Formula & Symmetry & Theory & Calculated band gap [eV] \\
\hline
HfMnP & P-62m, No. 189 & GGA-PBEsol & 0.00 \\
Pb2GaSbO6 & Fm-3m & HSE & 2.39 \\
LiSrInP2 & P21/c & GGA-PBE & 1.19 \\
sodium ferrate(V) & I-42m, No. 121 & r²SCAN+U & 1.11 \\
Sr2Pb & Pnma & HSE & 0.26 \\
Co$_3$Zn & P6$_3$/mmc, No. 194 & GGA-PBE & 0.00 \\
HgSnSr & P6$_3$mc, No. 186 & GGA-PBEsol & 0.00 \\
CaPb$_3$Sr$_5$ & P4/nmm, No. 129 & r²SCAN & 0.71 \\